Simulation summary

Calculations on RuCo₂Ga (space group Fm-3m) (same cell size and shape as FeCo₂Ga) with TPSS yield a total magnetic moment per atom of 1.03 μB per atom. Calculations on Cs₂TeBr₃Cl₃ (space group Cm) with r2SCAN+rVV10 yield a calculated band gap of 2.27 eV. Calculations on YCd₂SbO₆ (space group R3) with HSE06 yield a calculated min. direct gap of 3.502 eV. With LDA, we obtain for Tl3CO3F (space group P63/m) a directional harmonic mean hole mass ⟨1/m_h*⟩⁻¹ of 0.985 m_0. Calculations on Ba₂AgPO₆ (space group I4/m) with HSE06 yield a calculated band gap of 1.36 eV. Calculations on RuPtCoNi5 (space group P4/mmm) with r2SCAN yield a softest optical mode frequency at q = 0 (negative if unstable) of 110.0 cm^-1. With HLE17, we obtain for CdHg₂Te₃ (space group Cmc2₁) (remark: doubtful: the gap is so narrow that the bands may be inverted) a directional harmonic mean hole mass ⟨1/m_h*⟩⁻¹ of 0.086 m_0. Calculations on BeCdGe₂Sb₄ (space group I-4) with SevenNet-0 (machine-learned potential) yield a formation enthalpy of 0.06 eV per atom.